The (010) surface plane of ordered NbAs0.5P0.5 in Imm2 (8.5 Å thick) was studied in SevenNet-l3i5 (machine-learned potential), where its surface energy equals 2.23 J/m2. The (010) surface of PbZnS2 in Cm (3.7 Å film) was studied in DFT-PBEsol, where its surface energy equals 0.11 J/m2. The (11-20) surface of MgZnSe2 in P3m1 (6.2 Å film) was studied in r2SCAN+D4 (remark: doubtful: it includes the strain energy of another functional's geometry), where its surface energy equals 0.53 J/m2. The (11-20) surface of ZnSnAsSb in R3m (4.3 Å film) was studied in rev-vdW-DF2 (remark: doubtful: it includes the strain energy of another functional's geometry), where its surface energy equals 0.49 J/m2. Within DFT-PBEsol, the (001) surface plane of B20 OsSi (7.2 Å thick) (remark: doubtful: it includes the strain energy of another functional's geometry) is found to have a surface energy of 2.87 J/m2. Within DFT-PBEsol, the (10-10) surface plane of In2BiTe3 in P-3m1 (3.8 Å thick) is found to have a surface energy of 0.43 J/m2. Within DFT (r2SCAN), the (0001) surface of dhcp Co in P63/mmc (6.0 Å film) (remark: doubtful: it includes the strain energy of another functional's geometry) is found to have a surface energy of 2.32 J/m2. Measurements on Co (Fm-3m) find a mean surface energy of 1.95 J/m² (solid at melting point). Within LDA (VWN), the (10-10) surface plane of hcp Ru (9.3 Å thick) (remark: doubtful: it includes the strain energy of another functional's geometry) is found to have a surface energy of 3.60 J/m2.